Calculated properties

Crystal & Symmetry & Case & Theory & Remark & Result \\
\hline
niobium arsenide & I4$_{1}$md & isolated 0.68 nm thick (112) slab, 6-atomic-layer slab, asymmetric termination, ordered H adsorption on the Nb-terminated top side at a coverage of 3.2 × 10¹⁴ atoms/cm² & r²SCAN & magnetic here, unlike the bulk, perhaps spuriously; functionals differ widely on its moments & highest atom-resolved magnetic moment 0.80 μ_B; minimum local magnetic moment (negative if antiparallel to the largest) -0.04 μ_B; net total of the atom-resolved magnetic moments (13-atom cell) 2.41 μ_B \\
molybdenum & Im$\bar{3}$m & brittle cleavage along a (100) sheet of Se solutes occupying Mo lattice sites, selenium sheet concentration 2.52/nm², equivalent to 1 in every 4 primitive planar cells, neutral supercell, split at an interlayer distance of 1.58 Å & r²SCAN & r2SCAN probably overstates the clean faces' magnetism & maximum atomic moment m$_{max}$ at a rigid cleavage opening of 2.2 Å 0.69 μ_B; maximum atomic moment m$_{max}$ in the large-separation limit of rigid cleavage 0.70 μ_B \\
tantalum nitride & Fm$\bar{3}$m & isolated 0.47 nm thick (110) slab, 3-atomic-layer-thick film & r²SCAN & magnetic here, unlike the bulk, perhaps spuriously; functionals differ widely on its moments; another spin state competes & highest atom-resolved magnetic moment 0.12 μ_B; minimum local magnetic moment (negative if antiparallel to the largest) 0.00 μ_B; net total of the atom-resolved magnetic moments (6-atom cell) 0.24 μ_B \\